Computed values

At the r2SCAN ΔSCF on r2SCAN+rVV10 geometries level, a surface Hf atom (bonded to 6 O, and to C of the adsorbate; 1.1 Å below the adsorbate-free surface's top heavy atom) beside intact adsorbed CO on pristine monoclinic HfO₂(1̄11) (coverage 0.76 per nm²) (remark: its lab check passed, but had no case like this; less sure for a transition metal in a compound) shows a XPS chemical shift of Hf 4f7/2 from the substrate component of 0.26 eV, an initial-state term of ΔE_B(Hf 4f7/2) relative to the substrate line of 0.17 eV and a final-state component of the Hf 4f7/2 CLS (referenced to the substrate line) of 0.09 eV. According to HSE06 ΔSCF on r2SCAN+rVV10 geometries, a Hf atom (in C7H12HfNO; bonded to O, N and 5 C, and to 3 O of the surface) of the adsorbed product of the step O-Hf(C5H5)(NMe2)2* + H2O → O-Hf(C5H5)(NMe2)(OH)* + HNMe2 (earlier: HfCp(NMe2)3 binds at O-H and loses NMe2 as HNMe2) on hydroxylated m-ZrO₂(001) at a bridging OH coverage of 7.5 nm⁻² (coverage 0.93 per nm²) (remark: not checked against measurements; the product may have lower forms; less sure for a transition metal in a compound) has a Hf 4f7/2 XPS chemical shift relative to hafnium bonded to 3 N and 5 C in gaseous cyclopentadienyl tris(dimethylamino)hafnium of 1.05 eV. According to HSE06 ΔSCF on r2SCAN+rVV10 geometries, a Hf atom (in Cl3Hf; bonded to 3 Cl, and to 2 O of the surface) of reacted HfCl4 (split into Cl3HHfO (with OH from the slab, on O) and Cl (on Ge)) on germanium (100) surface (2×1) whose dimers each carry one hydrogen atom and one OH group, with all the groups on the same side of the row (coverage 0.78 per nm²) (remark: not checked against measurements; other products may be lower; less sure, as electrons probably drifted into a level that the hole pulls down; less sure for a transition metal in a compound) has a ΔE_B(Hf 4f7/2) relative to Hf bound to 4 Cl in HfCl₄(g) of -2.50 eV. According to HSE06 ΔSCF on r2SCAN+rVV10 geometries, a Hf atom (in a molecule with no bond to the surface; bonded to 3 N and 5 C) of intact adsorbed HfCp(NMe2)3 on bare MgO(100) (coverage 0.71 per nm²) (remark: not checked against measurements; less sure for a transition metal in a compound) has a Hf 4f7/2 XPS chemical shift relative to hafnium bonded to 3 N and 5 C in gaseous cyclopentadienyl tris(dimethylamino)hafnium of 0.47 eV. According to r2SCAN ΔSCF on r2SCAN+rVV10 geometries, a Hf atom (in C4H13HfO4; bonded to 4 O, and to 2 O of the surface) of reacted Hf(OMe)4 (turned into C4H13HfO4 (with H from the slab, on O)) on amorphous SiO₂ surface with OSiMe3 and OH densities of 2.1 and 2.1 nm⁻², respectively (coverage 0.69 per nm²) (remark: not checked against measurements; one small patch, and a learned potential made the glass; the surface is metastable, as it has a lower form; other products may be lower; less sure for a transition metal in a compound) has a Hf 4f7/2 core-electron binding-energy shift compared with Hf bonded to 4 O in isolated gas-phase Hf(OMe)4 of -0.74 eV, an initial-state part of the Hf 4f7/2 shift (relative to Hf bonded to 4 O in gaseous Hf(OMe)4) of 0.08 eV and a final-state (screening) part of the Hf 4f7/2 shift (relative to Hf bonded to 4 O in gaseous Hf(OMe)4) of -0.82 eV. According to r2SCAN ΔSCF on r2SCAN+rVV10 geometries, a Hf atom (bonded to 4 Cl, and to 3 O of the surface) of intact adsorbed HfCl4 on hydroxylated α-Al2O3(1-102), with 4.1 terminal OH and 4.1 bridging OH per nm² (coverage 0.82 per nm²) (remark: not checked against measurements; a bond of the surface opens; less sure for a transition metal in a compound) has a ΔE_B(Hf 4f7/2) relative to Hf bound to 4 Cl in HfCl₄(g) of -2.20 eV, an initial-state term of ΔE_B(Hf 4f7/2) relative to Hf attached to 4 Cl in HfCl₄ gas of -1.10 eV and a screening term in ΔE_B(Hf 4f7/2) relative to Hf bound to 4 Cl in HfCl₄(g) of -1.10 eV. According to r2SCAN ΔSCF on r2SCAN+rVV10 geometries, a Hf atom (bonded to 4 N, and to 2 Si of the surface) of intact adsorbed Hf(NEtMe)4 on pristine C54 TiSi₂(001) (coverage 0.64 per nm²) (remark: not checked against measurements; the thin slab distorts; the surface is metastable, as it has a lower form; less sure for a transition metal in a compound) has a core-level Hf 4f7/2 binding-energy shift (relative to Hf bonded to 4 N in gaseous Hf(NEtMe)4, after adding the adsorbate-free surface's work function) of -0.69 eV, an initial-state part of the Hf 4f7/2 shift (relative to Hf bonded to 4 N in gaseous Hf(NEtMe)4, after adding the adsorbate-free surface's work function) of 1.61 eV and a final-state (screening) part of the Hf 4f7/2 shift (relative to Hf bonded to 4 N in gaseous Hf(NEtMe)4, after adding the adsorbate-free surface's work function) of -2.30 eV. At the PBEsol ΔSCF on r2SCAN+rVV10 geometries level, a Hf atom (bonded to 4 Cl, and to O of the surface) of intact adsorbed HfCl4 on bare bixbyite In2O3(111) (coverage 0.56 per nm²) (remark: not checked against measurements; partly dissociated, with a bond stretched by over 18%; at best metastable, as a reacted form is lower; less sure for a transition metal in a compound) shows a ΔE_B(Hf 4f7/2) relative to Hf bound to 4 Cl in HfCl₄(g) of -2.27 eV.